{"formula": "tetragonal Ga5P4Sb", "sg": "#82", "xc": "GGA-PBEsol", "bulk modulus B [GPa]": 76}
{"formula": "orthorhombic intermetallic NiIrCo2", "sg": "#22", "xc": "GGA-PBEsol", "remark": "doubtful: it relaxed to a cell whose proportions differ from the given one's by over 8%", "DOS near EF (about ±0.4 eV) [states/eV per atom]": 1.467, "spin polarisation in the vicinity of the Fermi level [%]": -15.06, "largest normal-mode wavenumber at the simulation cell's Brillouin-zone center [cm-1]": 274.8, "largest local magnetic moment (spin contribution) [μB]": 1.523, "IrCo–NiCo mixing energy (I41/amd endmembers as reference) [meV/atom]": 44.29}
{"formula": "Mn2FeSi", "sg": "P4/mmm", "xc": "GGA-PBEsol", "remark": "without LO-TO splitting", "top zone-centre optical mode [cm-1]": 397}
{"formula": "trigonal intermetallic Ta4W2Ru3", "sg": "#164", "xc": "r²SCAN", "ρ(300 K) [μΩ cm]": 54.4}
{"formula": "trigonal N2SeZr2", "sg": "#164", "xc": "PET-OMat-S (machine-learned potential)", "heat of formation [eV atom⁻¹]": -1.68}
{"formula": "tetragonal intermetallic ScRhZn2", "sg": "#139", "xc": "r2SCAN-L", "DOS near EF (about ±0.2 eV) [states/eV per atom]": 0.327, "average vF [10⁵ m/s]": 6.751}
{"formula": "cubic K2TaBiO6 (potassium tantalum bismuth oxide)", "sg": "#225", "xc": "SevenNet-l3i5+D3(BJ) (machine-learned potential)", "shear modulus (VRH average) [GPa]": 90.36, "Young's modulus (Voigt–Reuss–Hill average) [GPa]": 223.9, "Poisson's ratio (Voigt–Reuss–Hill average)": 0.239, "aggregate compressional wave velocity VP [km s⁻¹]": 6.227, "polycrystalline transverse sound velocity [km s⁻¹]": 3.648, "Debye temperature ΘD from the average sound velocity [K]": 502.1}
{"formula": "cubic Cs2VMnF6 (cesium vanadium manganese fluoride)", "sg": "#225", "case": "on the lattice of Rb2VMnF6", "xc": "LAK", "largest local magnetic moment (spin contribution) [μB]": 4.598}